Calculated properties

Formula & Theory & Remark & Adsorption energy at the step's foot, from the free atom (negative if bound) [eV] \\
\hline
isolated Mo atom adsorbed at the B-type ledge of Re(0001) (triangular microfacet geometry) & DFT-PBEsol & the same calculation in r2SCAN+rVV10 missed its lab check on metal adatoms & -6.679 \\